First-principles data

We ran DFT (PBEsol) on a potassium atom occupying a barium lattice site in In2Ba2O5 (#12) (25% K doping) and found that its net magnetic moment of the simulation cell (spin only) is 1 μB and its largest local spin magnetic moment μ_spin is 0.494 μB. When the (10-10) surface plane of YLaP2 (#166) (10.6 Å thick layer) is calculated with hybrid DFT (HSE06), the CBM depth below vacuum is 3.2 eV.